Calculated properties

According to r²SCAN, In8NiSc2 (P4/mmm) has a bulk elastic modulus of 72 GPa.
According to r²SCAN, ZnP (Pbca) has a G of 55 GPa and an E of 136 GPa.
According to r2SCAN+U, CrCuTeO6 (Pnn2) has a formation energy per atom of -1.35 eV per atom.
Experimentally, HfS2 (P-3m1) has a band gap of 1.96 eV. According to HSE, CdI2-type hafnium disulphide has a calculated E_g^dir of 2.82 eV and a calculated fundamental gap including spin–orbit effects of 1.84 eV.
According to r²SCAN, Ca7SiN6 (Pbcn) has a volume of 15.2 Å3/atom.
According to r²SCAN, Cu7Ge3 (C2/m) has a bulk elastic modulus of 133 GPa.
At the r2SCAN, static, by perturbation theory level, rhombohedral LN (R3c) shows a static Kurtz–Perry coefficient d_KP of 13.49 pm/V and a largest static nonlinear optical coefficient d for parallel polarisations of 23.42 pm/V.
According to Boltzmann equation in the hybrid HSE06, MnCa3O4 (R-3m) (temperature: 300) (remark: without scattering by spins) has a direction-averaged lattice thermal conductivity κ_lat at 300 K from the HSE06 phonon BTE of 5.77 W m-1 K-1, a smallest eigenvalue of the HSE06 κ_l tensor at 300 K of 4.28 W m-1 K-1 and a highest-to-lowest directional ratio of lattice thermal conductivity κ_l at 300 K obtained by solving the BTE with HSE06 of 1.52.
According to r²SCAN, HgCu2SiSe2S2 (C2) has an electron-phonon coupling strength calculated with r2SCAN at a hole concentration of 0.05 per atom of 0.253, a logarithmic average frequency of the Eliashberg function α²F(ω) from r2SCAN with 0.05 doped holes per atom of 12.3 meV, a T_c (anisotropic, r2SCAN, 0.05 holes/atom) of 0.0 K and a superconducting critical temperature T_c at a hole concentration of 0.05 per atom in r2SCAN of 0.0 K.
At the r²SCAN level, Ti2Nb2C3 (R-3m) shows a volume of 11.8 Å3/atom.
At the r²SCAN level, Pb2OSe (P21/m) shows an ε_∞ (r2SCAN) of 7.91.
At the r2SCAN+rVV10 level, PbGa2MgAs4 (I-42m) shows a G of 30 GPa and an E of 76 GPa.